Mg4PbSiO8 [#216] (biaxially strained by +2% in the (111) plane) was studied in GGA-PBEsol, where its electron band mass equals 0.23 mₑ.
Fe5Co2PdNi2 [#123] (at 6 GPa) was studied in GGA-PBEsol, where its density of states within about 0.2 eV of the Fermi energy equals 1.107 states/eV per atom, its spin polarization near EF equals -73.62 % and its highest spin magnetic moment among all atomic sites equals 2.909 μ_B.
Within DFT-LDA, ordered W0.5Mo0.5S3 [#123] (remark: doubtful) is found to have a density of states within about 0.2 eV of the Fermi energy of 0.602 states/eV per atom.
Fe2SbTe [#187] (uniaxial [0001] strain of +1.6%) was studied in DFT-LDA, where its net magnetic moment μ equals 0.6 Bohr magnetons per atom.
HfTa2TiO8 [Cmmm] was studied in DFT-LDA, where its density of states within about 0.4 eV of the Fermi energy equals 0.489 states/eV per atom, its spin polarization near EF equals 32.33 % and its highest spin magnetic moment among all atomic sites equals 0.505 μ_B.
SrSc2HfO6 [#44] (at 16 GPa) was studied in optB88-vdW, where its hole effective mass mh* harmonically averaged over directions equals 1.101 mₑ.
CaH2 (calcium dihydride) [#225] was studied in r2SCAN meta-GGA, where its calculated Eg (direct) equals 3.551 eV.
Within GGA-PBE, IrCoSi2 [#31] is found to have a DOS at EF of 0.439 states/eV per atom.
NbMo [Cmmm] was studied in WC (remark: doubtful: it includes the strain energy of another functional's geometry), where its total-energy difference E − E_R-3m equals -348.1 meV/atom.
Within GGA-PBEsol, RhAl3 [#221] (uniaxial [111] strain of -1%) is found to have a density of states within about 0.2 eV of the Fermi energy of 0.312 states/eV per atom, an average vF of 6.199 10⁵ m/s, a total energy per atom referenced to zero strain of 0.766 meV/atom and an axial stress under uniaxial loading (tensile positive) of -1.694 GPa.
Mn2FePtNi4 [Pmm2] (+1.5% biaxial strain in the (010) plane) was studied in GGA-PBEsol, where its density of states within about 0.2 eV of the Fermi energy equals 1.199 states/eV per atom, its spin polarization near EF equals 21.56 %, its highest spin magnetic moment among all atomic sites equals 3.157 μ_B, its total energy per atom referenced to zero strain equals 3.833 meV/atom and its average of the two in-plane principal stresses (tension taken as positive) equals 3.411 GPa.
Within r2SCAN meta-GGA, Ti2HfCN2 [#139] (uniaxial [001] strain of -4.5%) is found to have a density of states within about 0.2 eV of the Fermi energy of 0.334 states/eV per atom, a total energy per atom referenced to zero strain of 45.73 meV/atom and an axial stress under uniaxial loading (tensile positive) of -33.52 GPa.